Computed values

We ran r2SCAN meta-GGA on cubic double perovskite Ba2MgWO6 and found that its calculated density is 7.21 g/cm3, its signed distance to the hull of all other phases (positive above) is -54 meV per atom and its cohesion energy is 6.08 eV/atom.
When BaRh2Zn2 (I4/mmm) is calculated with r2SCAN meta-GGA, the calculated density is 7.91 g/cm3, the signed distance to the hull of all other phases (positive above) is 116 meV per atom, the cohesion energy is 3.48 eV/atom and the total density of states (TDOS) at EF is 0.41 per eV per atom.
When BaNi3Co2O10 (C2/m) is calculated with HSE06 hybrid DFT, the heat of formation is -1.26 eV/atom.
We ran r2SCAN+rVV10 on a (100)-oriented surface of Cd30SnSe21S11 (Cm) (remark: may be polar) and found that its specific surface energy is 0.54 J/m2.
We ran r2SCAN+U on MoSi2O7 (Cm) and found that its net spin moment is 0.00 μB/atom.
When a neutral vacancy on the Cd sublattice in Cu2CdGeTe2Se2 (C2) (Cd-rich) is calculated with r2SCAN+rVV10, the ΔEf is 1.26 eV.
When TlRhGeS4 (R-3) is calculated with HSE06 hybrid DFT, the theoretical bandgap is 1.93 eV.
We ran r2SCAN meta-GGA on LiInSeS (Pmc21) and found that its calculated density is 3.92 g/cm3, its signed distance to the hull of all other phases (positive above) is 0 meV per atom and its cohesion energy is 3.46 eV/atom.
When a (10-10)-oriented surface of ScAl7P8 (P3m1) (against: water) is calculated with r2SCAN+rVV10 (remark: about 0.5 eV less on a face of like energy), the ionization energy (IE) calculated with a semilocal XC functional is 6.14 eV and the electron affinity (semilocal DFT) is 4.04 eV.
When a (120)-oriented surface of antiferroelectric orthorhombic PbHfO3 is calculated with r2SCAN meta-GGA, the specific surface energy is 0.89 J/m2.
We ran r2SCAN+rVV10 on VS (C2/m) and found that its modulus of rigidity is 66 GPa and its Young's modulus E is 163 GPa.
We ran r2SCAN+rVV10 on CuIn5Al4F30 (P-1) and found that its bulk modulus K is 41 GPa.
We ran r2SCAN meta-GGA on a (100)-oriented surface of alpha-Co2Si and found that its WF is 4.43 eV.
When NiTi13Sn2O32 (Immm) is calculated with r2SCAN+U, the calculated density is 4.67 g/cm3, the signed distance to the hull of all other phases (positive above) is 48 meV per atom and the total density of states (TDOS) at EF is 0.09 per eV per atom.
We ran phonons alone in r2SCAN, at 300 K on B2 RuAl and found that its electron mean free path λ at 300 K (r2SCAN) is 8.8 nm.
When a neutral O vacancy in K3Li6BaMn2O8 (C2/c) (O-rich) is calculated with r2SCAN+U, the ΔEf is 4.89 eV.
We ran HSE06 hybrid DFT on Ba24Th7TiS56 (Amm2) and found that its theoretical band gap in the presence of spin-orbit coupling is 2.64 eV.
We ran r2SCANh on GdCd7Zn8AsTe7Se8 (R3m) and found that its theoretical bandgap is 1.56 eV.
We ran r2SCAN meta-GGA on a (100)-oriented surface of Ti2GeSeS4 (P21/m) and found that its specific surface energy is 0.05 J/m2.
We ran r2SCAN meta-GGA on CoSc9Ga2Ta3Nb9O48 (P1) (remark: the magnetic order is undecided) and found that its max. atomic moment is 2.92 μ_B.
When a (10-11)-oriented surface of CaAl2SiC3 (P63mc) is calculated with r2SCAN meta-GGA (remark: may be polar), the specific surface energy is 1.80 J/m2.
We ran r2SCAN meta-GGA on the (110) surface of Ti2Pd2Pt (Cmcm) and found that its specific surface energy is 1.85 J/m2.
We ran GW (G0W0 from r2SCAN) on inverse spinel MgIn2O4 (Imma) (start: r²SCAN) and found that its theoretical bandgap is 3.52 eV.
We ran RPBE on RhPt4Ga2 (Ibam) and found that its Ead of H using RPBE is -0.35 eV.